Compound & Symmetry & System & Method & Remark & Result \\
\hline
Mo(110)/a-Al$_2$O$_3$/Mo(110) MIM structure with 6.2 added oxygen atoms per nm² & - & Mo atom (bonded to 1 O at 2.21 Å, 9 Mo at 2.59 to 3.25 Å and 1 Al at 2.75 Å; bonded to the added Al; in the electrode's outer plane) at Al on Mo's site (1.0 Å outside the electrode's outer plane) in a stack & r2SCAN ΔSCF & atoms' shifts narrowly missed their lab check; one small model of the interface; the stack has a lower, rebuilt form & core-level Mo 3d binding-energy shift (relative to the same atom without the defect) -0.27 eV \\
2H-tungsten(IV) sulfide & No. 194 & defect pair of a molybdenum-for-tungsten substitution and the hydrogen interstitial (Mo$_\text{W}$–H$_\text{i}$), 2H polytype, at the measured lattice, charge +1, atom: Mo with 6 S at 2.40 Å, part of the defect & PBEsol ΔSCF on r2SCAN geometries & such values missed their lab check, which had only other elements & core-level Mo 3d binding-energy shift (relative to Mo on W's site at charge 0) 0.41 eV \\
Mo(110)/a-SiO$_2$/Mo(110) MIM structure with 1.8 added oxygen atoms per nm² & - & Mo atom (bonded to 1 O at 2.38 Å, 1 B at 2.44 Å and 9 Mo at 2.61 to 3.19 Å; bonded to the added B; in the electrode's outer plane) at interstitial B (1.7 Å into the amorphous SiO2 from the electrode's outer plane) in a stack & r2SCAN ΔSCF & atoms' shifts narrowly missed their lab check; one small model of the interface; the stack has a lower, rebuilt form; includes a wider rearrangement of the stack & core-level Mo 3d binding-energy shift (relative to the same atom without the defect) -0.30 eV \\